Computed values

According to PET-MAD-S 1.6 (machine-learned potential), GaIn4Te3Se2 (R3m, #160) has a G_H of 17.84 GPa, a polycrystalline Young's modulus (Hill) of 46.41 GPa, an elastic constant C11 of 65.82 GPa, an elastic constant C12 of 28.34 GPa, an elastic constant C13 of 27.83 GPa and an elastic constant C33 of 52.50 GPa.